Simulation summary

Task: estimate the PET-OMAD-S (machine-learned potential) result for trigonal In3AlN3P in P3m1.
Answer: energy of formation -0.19 eV/atom

Q: What does SOGGA give for cubic Co3GaC in Pm-3m?
A: The energy of formation is -0.20 eV/atom.

Q: What does PBEsol+D3(BJ) give for monoclinic C14H8Te2 in P21/c (remark: doubtful: it includes the strain energy of another functional's geometry)?
A: The energy of formation is 0.17 eV/atom.

Task: estimate the r2SCAN result for orthorhombic TaCrIrNi in Pmmm (remark: doubtful).
Answer: energy of formation -0.29 eV/atom

Q: What does HSE06 give for tetragonal Zn2TiO4 in I4/mmm?
A: The energy of formation is -1.88 eV/atom.
As measured, Zn2TiO4 (spinel, Fd-3m) has a formation enthalpy of -1652.1 kJ/mol (298.15 K).

Q: What does PET-OMat-S (machine-learned potential) give for rhombohedral Sc3Ti5P8 in R-3m?
A: The energy of formation is -1.25 eV/atom.

Task: estimate the BLYP result for orthorhombic YZn3Al2 in Cmmm (remark: doubtful: it includes the strain energy of another functional's geometry).
Answer: energy of formation -0.36 eV/atom

Task: estimate the PBEsol result for rhombohedral Ga2B2P3Sb in R3m.
Answer: energy of formation -0.08 eV/atom

Task: estimate the rVV10 result for triclinic AsSBr in P-1.
Answer: energy of formation -0.48 eV/atom

Task: estimate the rev-vdW-DF2 result for TaSnSe2 in P63/mmc.
Answer: energy of formation -0.65 eV/atom

Task: estimate the rMS-RPBEl result for monoclinic Ni7AuAl4 in Pm (remark: doubtful: it includes the strain energy of another functional's geometry).
Answer: energy of formation -0.51 eV/atom

Task: estimate the LAK result for tetragonal ZnMoO4 in I41/a (remark: doubtful: it includes the strain energy of another functional's geometry).
Answer: energy of formation -2.06 eV/atom
In experiments on ZnMoO4 (P-1), the formation enthalpy is -1139.7 kJ/mol.

Q: What does PET-MAD-S 1.6 (machine-learned potential) give for monoclinic Mg2Ge2PSb3 in C2?
A: The energy of formation is -0.17 eV/atom.

Task: estimate the r2SCAN result for rhombohedral PbVF6 in R-3 (remark: doubtful: it includes the strain energy of another functional's geometry).
Answer: energy of formation -2.92 eV/atom

Task: estimate the rev-vdW-DF2 result for CaIn2O4 in I4/mmm.
Answer: energy of formation -1.99 eV/atom

Q: What does RPA@r2SCAN give for cubic AuAg in Pm-3m?
A: The energy of formation is -0.01 eV/atom.
Experiment gives Ag0.5Au0.5 (alloy, Fm-3m) a formation enthalpy of -0.95 kcal/mol (solid solution).

Task: estimate the r2SCAN result for orthorhombic NiAg in Pmma (remark: doubtful).
Answer: energy of formation 0.33 eV/atom

Q: What does RPA@r2SCAN give for tetragonal Hf4TaC5 in I4/m?
A: The energy of formation is -1.02 eV/atom.

Q: What does r2SCAN give for orthorhombic GaAlAs2 in Pmc21?
A: The energy of formation is -0.53 eV/atom.

Q: What does LDA give for tetragonal Ta2W3TiC6 in P4mm (remark: doubtful: it includes the strain energy of another functional's geometry)?
A: The energy of formation is -0.35 eV/atom.

Task: estimate the TM result for tetragonal KMg4Bi3 in P4/mmm.
Answer: energy of formation -0.31 eV/atom

Q: What does PBEsol give for monoclinic IrCo5 in C2/m?
A: The energy of formation is 0.05 eV/atom.

Q: What does LDA give for monoclinic Pb3Zn3S2Se4 in Cm (remark: doubtful: it includes the strain energy of another functional's geometry)?
A: The energy of formation is -0.44 eV/atom.

Q: What does r2SCAN give for trigonal LaYCN2O2 in P3m1?
A: The energy of formation is -2.41 eV/atom.

Task: estimate the HSE06 result for trigonal Li2PbF6 in P321 (remark: doubtful: it includes the strain energy of another functional's geometry).
Answer: energy of formation -2.46 eV/atom

Q: What does SevenNet-l3i5 (machine-learned potential) give for Ta5VCoSb in Pmm2?
A: The energy of formation is -0.07 eV/atom.

Q: What does SevenNet-l3i5 (machine-learned potential) give for rhombohedral AlMoCo10 in R-3?
A: The energy of formation is -0.09 eV/atom.

Task: estimate the SevenNet-0 (machine-learned potential) result for orthorhombic Ni3AgCuGa3 in Pmm2.
Answer: energy of formation -0.15 eV/atom

Q: What does OFR2 give for ZrCoAs in P4/nmm?
A: The energy of formation is -0.27 eV/atom.

Task: estimate the HSE06 result for tetragonal CaPt2AlSn in P4/nmm (remark: doubtful: it includes the strain energy of another functional's geometry).
Answer: energy of formation -0.96 eV/atom

Task: estimate the r2SCAN result for tetragonal La2PdCuSb2O2 in P-4m2.
Answer: energy of formation -1.94 eV/atom

Task: estimate the PBEsol result for tetragonal CrCo3 in I4/mmm (remark: doubtful).
Answer: energy of formation 0.02 eV/atom